Computed values

r2SCAN+rVV10, for its lowest face run on CsTaTe3 [C2221] finished: surface energy = 0.22 J/m², work function = 3.88 eV